Simulation summary

| Crystal | Symmetry | Method | Energy of formation [eV per atom] | lab value |
|---|---|---|---|---|
| Ba2ZrS4 | I4/mmm | RPBE | -1.87 | - |
| CuAl2-type FeGe$_2$ | - | DFT-r2SCAN | 0.09 | - |
| Tl6SI4 | P4/mnc | BEEF-vdW | -0.66 | formation enthalpy = -595.1 kJ/mol (298 K, EMF) |
| ThCr2Si2-type BaPd2As2 | I4/mmm | r2SCAN0 | -0.91 | - |
| K$_3$Nb$_2$AsSe$_{11}$ | Cc | AM05 | -0.72 | - |
| tetragonal BiOCl | P4/nmm | DFT-HSE06 | -1.22 | formation enthalpy = -366.9 kJ/mol (tetragonal, 298 K) |
| InBr | Cmcm | AM05 | -0.60 | formation enthalpy = -41.9 kcal/mol (298 K) |
| orthorhombic BeSiN$_2$ | - | vdW-DF3-opt2 | -1.39 | - |